Computed values

Task: estimate the r2SCAN on r2SCAN+rVV10 geometries result for a free-standing (-111) film of 6 cation layers cut from monoclinic (P21/c) Hf0.5Zr0.5O2 (Hf and Zr in alternate planes, bare, doped with 2 Gd for Hf and 1 O vacancy per 44 Å² cell, dopants in the second cation layer) (remark: the same calculation in r2SCAN+rVV10 missed its lab check; includes a move of the O vacancy to the surface).
Answer: segregation energy E_seg relative to the centre of the film (negative if favourable) -0.499 eV per Gd